When Ta4Pt4In3Ga (space group P-43m, #215) is calculated with r²SCAN+rVV10, the volumetric mass density is 13.67 g cm⁻³, the formation energy ΔEcp relative to the most competing phases is 69 meV per atom and the cohesive energy is 6.26 eV atom⁻¹.
When the (0001) surface of MnCrHfO7 (space group P-31c) is calculated with HSE06, as a correction to r²SCAN+U+rVV10, the ionisation energy calculated with HSE06 is 9.93 eV and the E_vac − E_CBM (HSE06, most stable face) is 6.15 eV.
We ran HSE06 hybrid DFT on tantalum carbosulfide (space group P-3c1, #165) and found that its calculated energy gap is 0.00 eV.
When Nb2CSe2 (space group P63mc) is calculated with r²SCAN+rVV10, the formation enthalpy is -0.89 eV atom⁻¹.
When YPaAs2 (space group P6_3/mmc, #194) is calculated with r2SCAN meta-GGA, the highest magnetic moment on any atom is 0.68 Bohr magnetons, the μ_0M_s is 0.00 T, the absolute value of the spin polarization at EF is 0.00 % and the energy of the lowest non-ferromagnetic order relative to the ferromagnetic state is -11 meV per magnetic atom.
We ran HSE06 hybrid DFT on YPaO4 (space group I41/amd) and found that its calculated smallest valence-to-conduction band separation at the same k-point is 4.70 eV and its calculated E_gap with SO coupling is 4.47 eV.
We ran r2SCAN meta-GGA on Sc8Si4S5 (space group C2/m, #12) and found that its magnetic moment per atom is 0.00 Bohr magnetons per atom.
When Na3Ti8N12 (space group P-3m1) is calculated with r2SCAN meta-GGA, the cell volume per atom is 11.1 Å³ per atom.
When InAlN2 (space group Pmc2_1, #26) is calculated with r2SCAN meta-GGA, the magnetic moment per atom is 0.00 Bohr magnetons per atom.
We ran r²SCAN+rVV10 on YAl3C3 (space group Pnma, #62) and found that its calculated energy gap is 0.38 eV.
We ran RPBE on the Pd5S2(100) surface (space group C2/c, #15) and found that its Ead of H using RPBE is -0.09 eV.
We ran HSEsol on BeIn15As15Se (space group R3m, #160) and found that its formation enthalpy is -0.35 eV atom⁻¹.